DFT results

crystal, space group, method, remark, net magnetic moment μ [μ_B/atom]
LaMnSbO6, #149, r2SCAN+U, -, 0.00
LiBiSi2O6, C2/c, DFT (r2SCAN), -, 0.00
LiScW2O8, #15, DFT (r2SCAN), -, 0.00
ThRh3As2, #12, DFT (r2SCAN), -, 0.00
NaLaS2, #141, r2SCAN+rVV10, -, 0.00
Bi7PtSb24S48, #1, r2SCAN+rVV10, the magnetic order is undecided, 0.01
InAsO3, R3m, HSE06+D3, -, 0.00
La2Pd4Al3, Cmce, DFT (r2SCAN), -, 0.00
Ta7Mo5, Cmmm, DFT (r2SCAN), -, 0.00
PdGa5, I4/mcm, DFT (r2SCAN), -, 0.00
Sc2S3, #70, hybrid DFT (HSE06), -, 0.00
Tl6WO12, #148, DFT (r2SCAN), -, 0.00
Sc5ZrCu4, #99, DFT (r2SCAN), the magnetic order is undecided, 0.08
CaGa2O4, #33, DFT (r2SCAN), -, 0.00
HfTe5, #63, DFT (r2SCAN), -, 0.00
defect chalcopyrite HgIn2Te4, #82, hybrid DFT (HSE06), -, 0.00
Sr3Ga4O9, P-1, DFT (r2SCAN), -, 0.00
PmAlSi, #109, DFT (r2SCAN), 4f moments left out, 0.00
Sc6O5, #12, r2SCAN+rVV10, -, 0.00
Ta4Nb4Ru, #12, DFT (r2SCAN), -, 0.00
monoclinic TaTe2, #12, optB86b-vdW, -, 0.00
In2Ti2O7, #12, DFT (r2SCAN), -, 0.00
Dy3Y2Se7, #12, DFT (r2SCAN), 4f moments left out, 0.00
AgGa7Si8O28, P1, DFT (r2SCAN), -, 0.05
CaVSi2O6, #15, r2SCAN+U, -, 0.00
Ag2ZrTe3, #12, r2SCAN+rVV10, -, 0.00
Y2Co3Al, #166, DFT (r2SCAN), -, 0.66
Sc7Al8TiF48, #148, DFT (r2SCAN), the magnetic order is undecided, 0.02
Cu2ScTe3, #12, r2SCAN+rVV10, -, 0.00
Cu2InSe3, #9, r2SCAN+rVV10, -, 0.00
Be15Ge16AsP32, P-4, DFT (r2SCAN), -, 0.00
RbCuTe3, #2, r2SCAN+rVV10, -, 0.00